DFT results

Formula & Symmetry & Case & Method & Remark & Total magnetic moment per atom [μB/atom] \\
\hline
(1 1 0) Heusler MnNi2Sb surface & Fm-3m, #225 & 4.2 Å thick film & DFT-LDA & - & 1.22 \\
tetragonal MoO2 & - & - & DFT (PBEsol) & - & 0.61 \\
Ru4CoNiAl6 & Cmmm, #65 & - & r2SCAN meta-GGA & - & 0.06 \\
VMnSi4 & C2/m & (100) surface, 3.8 Å film & DFT (PBEsol) & - & 0.32 \\
VNbSe4 & P2/m, #10 & - & PBE+D3(BJ) & - & 0.17 \\
(0 0 1) V4GaS8 surface & F-43m, #216 & 14.4 Å thick film & DFT (PBEsol) & - & 0.27 \\
(1 1 0) CoRu surface & P4/mmm, #123 & 3.6 Å thick film & DFT (PBEsol) & doubtful & 0.61 \\
Co5Pt & P2/m & (001) surface, 6.1 Å film & DFT (PBEsol) & - & 1.56 \\
Co & - & (0001) film, film thickness ~12 Å & DFT (PBE) & - & 1.65 \\
GdPt3 & - & (111) film, roughly 9 Å in thickness, outermost Gd sites occupied by La & DFT (PBEsol) & - & 0.89 \\
(0 0 1) EuS surface & Fm-3m, #225 & 11.4 Å thick film & DFT (PBE) & - & 3.50 \\
CrTiZrN3 & Imm2 & (010) surface, 4.4 Å film & DFT (PBE) & - & 0.46 \\